Simulation summary

## alpha-hafnium molybdate, Mo_i
r2SCAN+rVV10 with HSE06 band edges results
emission width at 300 K (electron capture at charge +4): 0.55 eV